First-principles data

Crystal, Space group, System, Method, Remark, "Lowest resonant phonon-scattering frequency, sharp or broad, from the scattering phase shifts [THz]"
3C-carborundum, F4̄3m, "C-site Hf, relaxed off-site Hf, interstitial–vacancy-like configuration, defect charge +2", PBEsol (partly with r²SCAN force constants) + T-matrix, "not checked against measurements; the defect's scattering is probably a little low; a charged defect's resonance can depend on the cell's size; from a small supercell, whose images affect the defect strongly", 3.6